First-principles data

With r2SCAN+U, we obtain for monoclinic Ca$_2$NiPtO$_6$ (C2/m, No. 12) a d ln M/d ln V of 1.16 and a bulk modulus under hydrostatic loading of 138 GPa.